DFT results

## ZrIrPtZn (I-4m2)
DFT-r2SCAN results
lattice constant a: 4.152 Å
lattice constant c: 7.394 Å
density: 14.17 g/cm³
mean distance to the nearest neighbour: 2.780 Å
shortest distance between two atoms: 2.780 Å

## MoCr (Fd-3m, no. 227)
DFT-r2SCAN results
lattice constant a: 6.009 Å
density: 9.057 g/cm³
mean distance to the nearest neighbour: 2.602 Å
shortest distance between two atoms: 2.602 Å